Computed values

1. Mg2SiO4 (Cmc2_1): r²SCAN computed minimum direct band gap 5.75 eV [experiment: Mg2SiO4 (forsterite, Pnma): band gap 8.8 eV]
2. Sn2ScSbS6 (Pc): HSE06+D3 computed minimum direct band gap 1.59 eV, mass density 4.46 g/cm^3
3. MoTa2O8 (Cm): HSE06 computed minimum direct band gap 2.85 eV
4. MgMnFeS3 (P1): r²SCAN+rVV10 computed minimum direct band gap 0.22 eV